Simulation summary

At the DD-PBE0 on HSE06 geometries level, calcium on the aluminum site neighboring germanium on the aluminum site (Ca<sub>Al</sub>–Ge<sub>Al</sub>) in AlN (charge -1, spin 1/2, about C1 symmetry, nucleus: N with 3 Al at 1.86 to 1.87 Å and 1 Ge at 1.97 Å, 1.97 Å from the atom with the most spin) (remark: this charge is never the stable one) shows an isotropic ¹⁴N hfcc of 69.8 MHz, a dipolar hyperfine coupling T of ¹⁴N (A∥ = A<sub>iso</sub> + 2T) of 7.09 MHz, a quadrupolar coupling constant C<sub>Q</sub> for nitrogen-14 of 1.22 MHz and a Voronoi spin population of the atom of 0.154 electrons.